Simulation summary

Calculations on an inhibitor layer of aniline (bound by aniline → C6H6N* + ½ H2) on clean Co(0001) surface (1.47 nm² cell) with RPBE//r²SCAN+rVV10 (remark: r2SCAN+rVV10 missed its lab check on layers' densities and losses) yield a reaction energy per added molecule (from 0 to 0.7 per nm²) of 0.60 eV, a reaction energy per added molecule (from 0.7 to 1.4 per nm²) of 0.94 eV, a reaction energy per added molecule (from 1.4 to 2 per nm²) of 1.26 eV and a reaction energy per added molecule (from 2 to 2.7 per nm²) of 1.05 eV. With optB88-vdW on rev-vdW-DF2 geometries, we obtain for an ordered monolayer of the thiol C11H24S (R-SH → RS* + ½ H2, R = undecyl) on bare Ru(0001) surface (remark: not checked against measurements; a small difference, which magnifies errors) a reaction energy per added molecule (on going from 3.97 to 4.54 per nm², negative if favourable) of -3.1 eV and a reaction energy per added molecule (on going from 4.54 to 5.29 per nm², negative if favourable) of -3.0 eV.